Simulation summary

## BaCrS3 in P63/mmc, (10-10) surface, 22.8 Å film
DFT-PBEsol results
surface energy per unit area: 0.33 J m⁻²

## rhombohedral InRh2Ba in R-3m, (10-10) surface, 5.3 Å slab
r2SCAN+SOC results
vacuum work function: 2.59 eV

## tetragonal Sr2Sb2Te in I4/mmm, (101) surface, 12.5 Å slab
DFT-HSE06 results
ionization energy: 2.79 eV

## monoclinic Y6PAs5 in C2/m, neutral As vacancy (site 1 of 3), 36-atom simulation cell
r2SCAN+D3(BJ)-ATM results
density of electronic states g(E) within roughly 0.4 eV on either side of the Fermi level: 0.177 states/eV per atom

## monoclinic Si4C in C2/m, neutral C vacancy, 30-atom simulation cell
DFT-PBEsol results
density of electronic states g(E) within roughly 0.4 eV on either side of the Fermi level: 0.209 states/eV per atom

## orthorhombic Ti3TaC4 in Cmmm, Sc dopant on a Ti site (site 1 of 2), 1 out of 12
DFT-PBEsol results
substitution energy: 0.79 eV

## monoclinic InSbS in C2/m
rVV10 results
hole effective mass mh* harmonically averaged over directions: 0.427 m0
polycrystalline shear modulus in the Voigt-Reuss-Hill approximation: 9.82 GPa
isotropic Young's modulus in the Voigt–Reuss–Hill (VRH) scheme: 25.22 GPa
Voigt-Reuss-Hill Poisson ratio ν_VRH: 0.285

## monoclinic NbLi2O3 in C2/m, (010) surface, 4.4 Å slab
DFT-r2SCAN results
electron affinity χ: 2.25 eV

## eta-AuSn4 in Ccce
r2SCAN+rVV10+SOC results
remark: doubtful: it includes the strain energy of another functional's geometry
formation energy: -0.01 eV/atom
experiment: AuSn4 (phase not stated): formation enthalpy = -9.25 kcal/mol (298.15 K)

## Ni2HfGe2 in P4/nmm
SevenNet-0 (machine-learned potential) results
elastic constant C11: 154.0 GPa
elastic constant C12: 156.6 GPa
elastic constant C13: 137.7 GPa
elastic constant C33: 210.2 GPa
elastic constant C44: 18.29 GPa

## tetragonal In5RhSc in P4/mmm, Nb dopant on a Sc site, 1 out of 4
DFT-r2SCAN results
lattice parameter a: 4.559 Å
c-axis lattice parameter: 7.251 Å
average distance from the impurity site to the 12 nearest atoms: 3.139 Å
relative change in volume per atom: -1.169 %

## tetragonal AlGaCu in P4/nmm, (100) surface, 10.2 Å slab
optB88-vdW results
remark: doubtful: it includes the strain energy of another functional's geometry
surface energy per unit area: 1.09 J m⁻²

## orthorhombic MoWGe2Si2 in Amm2, (010) surface, 6.9 Å slab
r2SCAN+SOC results
vacuum work function: 4.34 eV

## triclinic Sn3SiS4Te4 in P1
DFT (LDA) results
calculated band gap: 0.94 eV

## CoPSe in Pca21
DFT-HSE06 results
remark: doubtful
hole effective mass mh* harmonically averaged over directions: 0.318 m0

## monoclinic Ga4InAs2Sb3 in Cm, Se dopant on a Sb site (next to 4 Ga), 1 out of 9
DFT-r2SCAN results
lattice parameter a: 7.365 Å
cell parameter along the b axis: 21.29 Å
c-axis lattice parameter: 4.276 Å
average distance from the impurity site to the 4 nearest atoms: 2.619 Å
relative change in volume per atom: 0.008 %